amorphous Al2O3 surface at a coverage of 7.2 OH per nm², surface Al atom (bonded to 4 O, and to N of the adsorbate; 1.7 Å below the adsorbate-free surface's top heavy atom) beside intact adsorbed SiMe2(NMe2)2, coverage 0.90 per nm²
functional: r2SCAN+rVV10
remark: one small patch, and a learned potential made the glass; the surface is metastable, as it has a lower form
distance from Al to its nearest bonded O neighbour: 1.82 Å
d_max(Al–O): 1.98 Å
distance from surface Al to the bonded N atom of the adsorbate: 2.14 Å